First-principles data

| crystal | case | method | remark | result |
|---|---|---|---|---|
| bare Cu(111) surface | N atom (bonded to 2 H and C, and to Cu of the surface; one of 2 alike) of intact adsorbed ethylenediamine, 1.14 nm⁻² coverage | RPBE ΔSCF on r²SCAN+rVV10 geometries | not checked against measurements | core-level N 1s binding-energy shift (relative to N bonded to 2 H and C in gaseous ethylenediamine, 1.47 Å from its heavy neighbour, after adding the adsorbate-free surface's work function) -0.38 eV |
| Si3N4(0001) (β phase, NH2: 6.0 nm⁻², NH: 6.0 nm⁻²) | N atom (in C10H24N3W; bonded to 2 C and W) of the adsorbed product of the step N-H* + W(NtBu)2(NMe2)2 → N-W(NtBu)2(NMe2)* + HNMe2, 0.67 nm⁻² coverage | HSE06 ΔSCF on r²SCAN+rVV10 geometries | not checked against measurements; the product may have lower forms | core-level N 1s binding-energy shift (relative to N bonded to 2 C and W in gaseous W(NtBu)2(NMe2)2) -0.79 eV |
| amorphous SiO2 with 4.1 Si-CH3 per nm² | N atom (in a molecule with no bond to the surface; bonded to 2 C and Hf; one of 4 alike) of intact adsorbed Hf(NEtMe)4, coverage 0.69 per nm² | PBEsol ΔSCF on r²SCAN+rVV10 geometries | not checked against measurements; one small patch, and a learned potential made the glass | nitrogen 1s core-level shift (CLS) from the N site with 2 C and one Hf as nearest neighbours in an isolated Hf(NEtMe)4 molecule -0.66 eV |
| bare RuAl(110) | N atom (in C8H24N4Ta; bonded to 2 C and Ta; N-C 1.45 Å, N-Ta 2.04 Å) of reacted Ta(NMe2)5 (split into C8H24N4Ta (on Al and Ru), C2H5N (on Al and Ru) and H (on Ru)), coverage 1.00 per nm² | RPBE ΔSCF on r²SCAN+rVV10 geometries | not checked against measurements; other products may be lower; the hole is probably overscreened in this small cell; a charge-transfer final state, so the main line may lie higher | N 1s binding energy plus the adsorbate-free surface's work function, minus the mean 1s binding energy of the inequivalent N atoms bonded to 2 C and Ta in gas-phase Ta(NMe2)5 0.08 eV |
| SiO2/Si3N4 interface model 2 | N atom (bonded to 3 Si at 1.70 to 1.84 Å; 1.7 Å from the defect's centre; 1.3 Å into the amorphous Si3N4 from the interface) at a Si dangling bond (backed by three N) (charge +1; 2.5 Å into the amorphous Si3N4 from the interface) in a stack | HSE06 ΔSCF | atoms' shifts narrowly missed their lab check; one small model of the interface | N 1s BE shift (reference: mean peak position inside the amorphous Si3N4, defect absent) 1.78 eV |
| SiO2/GaN structure with polar interfaces | N atom (bonded to 4 Ga at 1.91 to 2.08 Å; 2.3 Å from the defect's centre; 3.3 Å into the GaN from the interface at the N face (000-1) of GaN) at interstitial H (charge -1; 2.0 Å into the GaN from the interface at the N face (000-1) of GaN) in a stack | r²SCAN ΔSCF on HSE06 geometries | atoms' shifts narrowly missed their lab check; one small model of the interface | N 1s core-level shift relative to the same atom in the defect-free structure -0.78 eV |
| hydroxylated (-111) face of monoclinic-phase HfO2 bearing 2.3 terminal and 2.3 bridging OH groups per square nanometer | N atom (in C6H18HfN3; bonded to 2 C and Hf) of reacted Hf(NMe2)4 (split into C6H18HfN3 (on Hf and O) and C2H7N (with H from the slab, with no bond to the surface)), 0.76 nm⁻² coverage | r²SCAN ΔSCF on r²SCAN+rVV10 geometries | not checked against measurements; other products may be lower | N 1s core-electron binding energy shift (ΔCEBE) relative to N coordinated by 2 C and one Hf in the free TDMAH molecule -0.36 eV; ΔBE_initial(N 1s) relative to N bound to 2 C and Hf in gas-phase TDMAHf 0.55 eV; final-state relaxation part of the N 1s chemical shift relative to N bonded to 2 C and one Hf in an isolated Hf(NMe2)4 molecule -0.91 eV |
| clean NiSi(010) surface (indexed in Pnma with b as the shortest axis) | N atom (bonded to 2 H and C) of intact adsorbed aniline, 0.89 nm⁻² coverage | PBEsol ΔSCF on r²SCAN+rVV10 geometries | not checked against measurements; the thin slab distorts; the surface is metastable, as it has a lower form | core-level N 1s binding-energy shift (relative to N bonded to 2 H and C in gaseous aniline, after adding the adsorbate-free surface's work function) -0.67 eV |
| 2H-WSe2 | pair made of N at the Se position and N at the Se position (N_Se–N_Se), 2H polytype, at the measured lattice, charge 0, atom: N with 3 W at 2.00 to 2.02 Å, part of the defect | r²SCAN ΔSCF | such values missed their lab check | N 1s core-level shift with respect to N_Se in the -1 charge state 0.61 eV; initial-state term of ΔEB(N 1s) (reference: N on the Se site, defect charge -1) 0.81 eV; final-state contribution to the N 1s core-level shift relative to N on the Se site in charge state -1 -0.20 eV |
| Al2O3(0001) (α phase, clean surface) | N atom (bonded to 2 C and Si, and to Al of the surface; one of 2 alike) of intact adsorbed SiH2(NEt2)2, 0.73 nm⁻² coverage | r²SCAN ΔSCF on r²SCAN+rVV10 geometries | not checked against measurements; partly dissociated, with a bond stretched by over 18% | core-level N 1s binding-energy shift (relative to N bonded to 2 C and Si in gaseous SiH2(NEt2)2) -0.13 eV; initial-state part of the N 1s shift (relative to N bonded to 2 C and Si in gaseous SiH2(NEt2)2) 0.80 eV; final-state (screening) part of the N 1s shift (relative to N bonded to 2 C and Si in gaseous SiH2(NEt2)2) -0.93 eV |
| GaN | pair made of a N interstitial and B at the Ga position (N_i–B_Ga), charge -1, atom: N with 1 B at 1.44 Å, 1 N at 1.47 Å and 1 Ga at 2.00 Å, part of the defect | HSE06 ΔSCF on r²SCAN geometries | such values missed their lab check | N 1s core-level shift (CLS) referenced to the ideal bulk crystal -1.07 eV |
| bare CoSi2(111), ending in a Si-Co-Si trilayer | N atom (in C6H16NSi; bonded to 2 C and Si, and to Si of the surface) of reacted SiH3(NiPr2) (split into C6H16NSi (on Co and Si) and H (on Co and Si)), coverage 0.91 per nm² | r²SCAN ΔSCF on r²SCAN+rVV10 geometries | not checked against measurements; other products may be lower | N 1s binding energy plus the adsorbate-free surface's work function, minus the 1s binding energy of N bonded to 2 C and Si in gaseous SiH3(NiPr2) 0.03 eV; initial-state part of the N 1s shift (relative to N bonded to 2 C and Si in gaseous SiH3(NiPr2), after adding the adsorbate-free surface's work function) 2.84 eV; final-state (screening) part of the N 1s shift (relative to N bonded to 2 C and Si in gaseous SiH3(NiPr2), after adding the adsorbate-free surface's work function) -2.81 eV |
| amorphous InGaZnO4 with 6.9 OH per nm² | N atom (bonded to 2 C and Zr; accepting an H bond from O; one of 3 alike) of intact adsorbed Zr(NMe2)4, coverage 0.86 per nm² | PBEsol ΔSCF on r²SCAN+rVV10 geometries | not checked against measurements; one small patch, and a learned potential made the glass; the surface is metastable, as it has a lower form; at best metastable, as a reacted form is lower | N 1s core-level shift relative to N bonded to 2 C and Zr in gas-phase Zr(NMe2)4 -0.24 eV |
| clean (110) surface of NiAl | N atom (bonded to 2 C and Hf, and to Al of the surface; one of 2 alike) of intact adsorbed Hf(NMe2)4, 1.08 nm⁻² coverage | PBEsol ΔSCF on r²SCAN+rVV10 geometries | not checked against measurements | N 1s XPS chemical shift vs. N bonded to 2 C and Hf in tetrakis(dimethylamido)hafnium vapor with the work function of the adsorbate-free surface added 0.02 eV |
| Si3N4/GaN structure with polar interfaces | N atom (bonded to 2 Si at 1.73 to 1.75 Å and 1 Ga at 1.94 Å; 3.1 Å from the defect's centre; 1.2 Å into the amorphous Si3N4 from the interface at the Ga face (0001) of GaN) at an N vacancy (charge -1; 1.4 Å into the GaN from the interface at the Ga face (0001) of GaN) in a stack | HSE06 ΔSCF | atoms' shifts narrowly missed their lab check; one small model of the interface; includes this model's interface dipole | N 1s binding energy shift referenced to the average in the interior of defect-free GaN -0.87 eV |
| bare Ru(0001) surface | N atom (bonded to 2 C and Al, and to Ru of the surface; one of 3 alike) of intact adsorbed Al(NMe2)3, 0.99 nm⁻² coverage | PBEsol ΔSCF on r²SCAN+rVV10 geometries | not checked against measurements | core-level N 1s binding-energy shift (relative to N bonded to 2 C and Al in gaseous Al(NMe2)3, after adding the adsorbate-free surface's work function) 0.42 eV |
| bare Mo(110) | N atom (in C2H6N; bonded to 2 C, and to 2 Mo of the surface) of the adsorbed product of the step Hf(NMe2)4 → Hf(NMe2)3* + NMe2*, coverage 0.89 per nm² | r²SCAN ΔSCF on r²SCAN+rVV10 geometries | not checked against measurements; the product may have lower forms | N 1s XPS chemical shift vs. N bonded to 2 C and Hf in tetrakis(dimethylamido)hafnium vapor with the work function of the adsorbate-free surface added 0.15 eV; initial-state N 1s binding-energy shift vs. N bound to 2 C and Hf in gas-phase TDMAH, after adding the adsorbate-free substrate's work function 2.54 eV; final-state (screening) part of the N 1s shift (relative to N bonded to 2 C and Hf in gaseous Hf(NMe2)4, after adding the adsorbate-free surface's work function) -2.39 eV |
| cubic BN | pair made of H at an interstitial site and C at the N position (H_i–C_N), charge 0, atom: N with 4 B at 1.55 to 1.58 Å, 1.9 Å from the defect | PBEsol ΔSCF on r²SCAN geometries | such values missed their lab check | N 1s core-level shift (CLS) referenced to the ideal bulk crystal 0.08 eV |
| bare W(110) surface | N atom (bonded to 2 C and Hf) of intact adsorbed Hf(NMe2)4, 0.88 nm⁻² coverage | r²SCAN ΔSCF on r²SCAN+rVV10 geometries | not checked against measurements; at best metastable, as a reacted form is lower; the hole is probably overscreened in this small cell; a charge-transfer final state, so the main line may lie higher | N 1s XPS chemical shift vs. N bonded to 2 C and Hf in tetrakis(dimethylamido)hafnium vapor with the work function of the adsorbate-free surface added 0.18 eV; final-state (screening) part of the N 1s shift (relative to N bonded to 2 C and Hf in gaseous Hf(NMe2)4, after adding the adsorbate-free surface's work function) -1.53 eV |
| hydroxylated anatase TiO2(001), with 4.7 terminal OH per nm² | N atom (in C8H25HfN4; bonded to 2 C and Hf; one of 2 alike) of reacted Hf(NMe2)4 (turned into C8H25HfN4 (with H from the slab, on O and Ti)), coverage 0.78 per nm² | HSE06 ΔSCF on r²SCAN+rVV10 geometries | not checked against measurements; the real surface's full reconstruction is left out; other products may be lower | N 1s core-electron binding energy shift (ΔCEBE) relative to N coordinated by 2 C and one Hf in the free TDMAH molecule 0.01 eV |